Simulation summary

| crystal | symmetry | case | method | remark | result | experiment |
|---|---|---|---|---|---|---|
| LiMgPdSn | F-43m | - | PBEsol | - | min. optical phonon freq. at Γ (imag. as negative) 129.6 cm⁻¹ | - |
| VWSe4 | - | sheet, +4% biaxial strain in its plane | r²SCAN+rVV10 | - | net magnetization 0.16 μ_B/atom | - |
| W$_{2}$IrPt | Pmm2 | (100) in-plane biaxial strain of -2.25% | r2SCAN | - | mean atomic volume 14.7 Å^3/atom | - |
| B1 MgO | - | +3% strain applied along the [111] axis | PBEsol | - | min. optical phonon freq. at Γ (imag. as negative) 371.1 cm⁻¹; average high-frequency dielectric constant 3.197; long-wavelength index of refraction (isotropic average) 1.788; birefringence Δn (n$_{e}$ − n$_{o}$) 0.016 | unstrained MgO (cubic, Fm-3m): electronic permittivity 2.964; unstrained MgO (periclase, Fm-3m): refractive index 1.74 (visible light) |
| Ga3NO3 | P63/m | +0.5% biaxial strain in the (0001) plane | PBEsol | - | a 8.283 Å; lattice parameter c 3.099 Å; crystallographic density D$_{x}$ 4.891 g/cc; average nearest-neighbour interatomic distance 1.858 Å; smallest first-neighbour distance of gallium 1.833 Å; maximum first-shell bond length around gallium 1.897 Å | - |
| thiospinel CuTi$_{2}$S$_{4}$ | - | - | r2SCAN | doubtful | density of states N(E) averaged over approximately E$_{F}$ ± 0.4 eV 0.456 states/eV per atom | - |
| Ge$_{7}$S$_{2}$Se$_{5}$ | Immm | - | revTPSS | doubtful: it includes the strain energy of another functional's geometry | formation energy from the elements -0.24 eV/atom | - |
| BAs | P6$_{3}$/mmc | - | rev-vdW-DF2 | - | min. optical phonon freq. at Γ (imag. as negative) 26.37 cm⁻¹ | - |
| Al$_{6}$PAs$_{5}$ | Pm | (001) in-plane biaxial strain of -1.5% | PET-OMat-S (machine-learned potential) | - | mean atomic volume 22.6 Å^3/atom | - |
| SnGeO2 | P4/nmm | -3% biaxial strain in the (001) plane | rev-vdW-DF2 | - | mean atomic volume 15.4 Å^3/atom | - |
| anatase HfO2 | I41/amd | - | PBEsol | - | a 3.973 Å; lattice parameter c 10.46 Å; crystallographic density D$_{x}$ 8.467 g/cc; average nearest-neighbour interatomic distance 2.048 Å; shortest Hf nearest-neighbor distance 2.048 Å | HfO2 (phase not stated): density 10.2 g/cm³ |
| La$_{2}$Ni$_{2}$I | P$\bar{6}$m2 | (11$\bar{2}$0) in-plane biaxial strain of -2.25% | PBEsol+SOC | - | density of states N(E) averaged over approximately E$_{F}$ ± 0.2 eV 0.925 states/eV per atom | - |
| Cd$_{3}$S$_{2}$Se | C2/m | - | HSE06@PBE | doubtful: the step to a band edge, which was taken from another method's bands, may not hold here | calculated energy gap 0.66 eV | - |
| TiSi$_{3}$O$_{8}$ | C2 | - | LDA | - | formation energy from the elements -3.03 eV/atom | - |
| In$_{6}$Te$_{2}$Se$_{3}$S | Cm | - | PBE+D3(BJ) | - | calculated energy gap 0.34 eV | - |
| HfPdAl | F$\bar{4}$3m | - | PBEsol | - | mean atomic volume 19.3 Å^3/atom | - |
| Mn$_{2}$Fe$_{2}$Co$_{10}$NiPd | I4/mmm | (001) in-plane biaxial strain of +2% | PBEsol | - | strain component in the direction normal to (001) -2.424 % | - |
| BaSc2ZrO6 | P4/mmm | - | rSCAN | - | effective mass of electrons 0.84 m_0 | - |
| HfPt$_{2}$Se$_{6}$ | P$\bar{3}$m1 | - | PBE | doubtful: it includes the strain energy of another functional's geometry | formation energy from the elements -0.69 eV/atom | - |
| FeB2O4F | P1 | - | r2SCAN | - | largest local spin magnetic moment μ$_{spin}$ 4.150 μ_B | - |
| AuNi2Sn | Fm-3m | - | PBEsol | - | density of states N(E) averaged over approximately E$_{F}$ ± 0.2 eV 0.525 states/eV per atom; ⟨v$_{F}$⟩ 6.673 10⁵ m/s | - |
| ordered Sn$_{1.5}$Ge$_{0.5}$C | P3m1 | - | PET-OMAD-S (machine-learned potential) | - | min. optical phonon freq. at Γ (imag. as negative) 20.21 cm⁻¹ | - |
| GeSb$_{2}$Te$_{4}$ | - | free-standing 2D crystal | rev-vdW-DF2 | - | harmonic mean of the directional hole effective masses 0.285 m_0; average in-plane Young's modulus of the sheet 81.58 N/m | - |
| HfGeTe$_{4}$ | Cmc2$_{1}$ | - | rev-vdW-DF2 | - | effective mass of electrons 0.33 m_0 | - |